Calculated properties

* gas-phase dissociation Cu(nacnac)(CNMe) → Cu(nacnac) + CNMe, CNMe: methyl isocyanide, nacnac: N,N'-dimethyl-2,4-pentanediiminato: B2GP-PLYP-D3(BJ)//ωB97X-D3(BJ) (remark: not checked against measurements) ΔE_diss(0 K) 1.62 eV
* gas-phase dissociation NbPhF4 → NbPhF3 + F: ωB97M-V//ωB97X-D3(BJ) (remark: not checked against measurements) ΔE_diss(0 K) 5.32 eV
* gas-phase dissociation MgCp(OSiMe3) → Mg(OSiMe3) + Cp: PBE0-D3(BJ)//ωB97X-D3(BJ) (remark: not checked against measurements) ΔE_diss(0 K) 3.43 eV
* the gas-phase dissociation B(iPr)3 → B(iPr)2 + iPr: PBE0-D3(BJ)//ωB97X-D3(BJ) (remark: not checked against measurements) ΔE_diss(0 K) 3.89 eV
* gas-phase dissociation Ti(NMe2)(OH)3 → Ti(OH)3 + NMe2: CCSD(T)//ωB97X-D3(BJ) (remark: not checked against measurements) ΔE_diss(0 K) 3.22 eV
* the gas-phase dissociation Ti(OtBu)4 → Ti(OtBu)3 + OtBu: r2SCAN-D4//ωB97X-D3(BJ) (remark: not checked against measurements) ΔE_diss(0 K) 4.27 eV
* gas-phase dissociation Ti(NMe2)3(OSiH3) → Ti(NMe2)2(OSiH3) + NMe2: B2GP-PLYP-D3(BJ)//ωB97X-D3(BJ) (remark: not checked against measurements) ΔE_diss(0 K) 3.57 eV
* the gas-phase dissociation RhCp(NH3) → Rh(NH3) + Cp: CCSD(T)//ωB97X-D3(BJ) (remark: not checked against measurements; spin-contaminated) ΔE_diss(0 K) 3.64 eV
* gas-phase dissociation Pt(MeCp)Me2(NH2) → PtMe2(NH2) + MeCp: ωB97M-V//ωB97X-D3(BJ) (remark: not checked against measurements) ΔE_diss(0 K) 2.58 eV
* the gas-phase dissociation Sn(OH)(iPr-amd) → Sn(OH) + iPr-amd, iPr-amd: N,N'-diisopropylacetamidinato: B2GP-PLYP-D3(BJ)//ωB97X-D3(BJ) (remark: not checked against measurements) ΔE_diss(0 K) 3.78 eV
* gas-phase dissociation SiCl2(NEt2) → SiCl(NEt2) + Cl: CCSD(T)//ωB97X-D3(BJ) (remark: not checked against measurements) ΔE_diss(0 K) 2.62 eV
* gas-phase dissociation TeMe(NEt2) → Te(NEt2) + CH3: B2GP-PLYP-D3(BJ)//ωB97X-D3(BJ) (remark: not checked against measurements) ΔE_diss(0 K) 1.95 eV